Calculated properties

Crystal & Case & Method & Remark & net Bader charge of the ruthenium atom in the ground state [e] & net Bader charge of the core-ionized ruthenium atom, core-hole charge included [e] \\
\hline
Ru(0001)-p(2×2)-O (θ = 1/4, hcp sites) & surface Ru atom (bonded to O and 9 Ru, and to Br of the adsorbate; 1.1 Å below the adsorbate-free surface's top heavy atom; one of 2 alike) beside intact adsorbed TiBr4, adsorbed at an areal density of 0.99/nm² & r²SCAN on r²SCAN+rVV10 geometries & partly dissociated, with a bond stretched by over 18%; at best metastable, as a reacted form is lower; a bond of the surface opens & 0.29 & -0.02 \\